Computed values

crystal & system & theory & remark & result \\
\hline
single H atom trapped in an O vacancy in low-density amorphous InGaZnO$_{4}$ (5.53 g cm⁻³) & -1 charge state, H–Ga and H–Zn bond lengths 1.72 and 1.79 Å, shortest H···O distance 2.72 Å & r2SCAN meta-GGA & a learned potential made the glass; this method's wavenumbers just missed their lab check & highest hydrogen mode frequency, harmonic 1488 cm^-1; Bader net charge on hydrogen -0.49 e \\
a-InGaZnO (In:Ga:Zn = 1:3:6) & O atom (bonded to 4 Zn; 3.81 Å from the defect) at interstitial H (charge -1; as a hydroxyl; nearest metals Zn at 2.4 Å, Zn at 2.5 Å, Zn at 2.6 Å, Ga at 2.6 Å and Zn at 3.0 Å) & HSE06 on r²SCAN geometries & such values missed their lab check; a learned potential made the glass; metals trap two of the electrons, and in HSE06 such forms are almost never as stable as charge +1; includes a lasting rearrangement of the glass & C_Q(¹⁷O) 2.52 MHz \\
acetic acid adsorbed on α-cristobalite SiO2(101) with 4.9 Si-CH3 per nm² & non-dissociative adsorption, θ = 0.61 nm⁻² & r²SCAN+rVV10 & not checked against measurements & electronic adsorption energy ΔE$_{ads}$, exothermic negative -0.50 eV \\
gaseous HfHCl3 & name: trichlorohydridohafnium & ωB97M-V//ωB97X-D3(BJ) & - & energy of the relaxed cation relative to the cation at the neutral geometry -1.01 eV; energy of the relaxed anion relative to the anion at the neutral geometry -0.45 eV \\